Calculated properties

1. monoclinic Mg2SrCs2S4 (C2/m, No. 12), (001) in-plane biaxial strain of -1.6%: optB86b-vdW calculated band gap 2.71 eV
2. rhombohedral PdCaP2O6 (R3, No. 146): HISS calculated smallest direct gap 3.726 eV
3. orthorhombic ordered Hg0.75Zn0.25Se0.25Te0.75 (Pmm2, No. 25): PBEsol calculated band gap 0.00 eV
4. tetragonal IrNbMo2 (P42/mmc, No. 131): PBEsol volume 15.6 Å³ per atom
5. tetragonal Al2PtNi (I-4m2, No. 119): HSEsol density of states within about 0.2 eV of the Fermi level 0.174 states/eV per atom, mean Fermi velocity 10.15 10⁵ m/s
6. tetragonal ordered Mg0.2Cd0.4Zn0.4Te (I-4m2, No. 119): HISS volume 31.9 Å³ per atom
7. tetragonal AlAu5Mg (P4/mmm, No. 123): PET-OMat-S (machine-learned potential) shear modulus (Hill average) 26.90 GPa, Young's modulus (Hill average) 74.50 GPa, elastic constant C11 141.1 GPa, elastic constant C12 79.58 GPa, elastic constant C13 97.32 GPa, elastic constant C33 142.2 GPa
8. rhombohedral In2GaLaO6 (R-3, No. 148): PBEsol static permittivity 14.8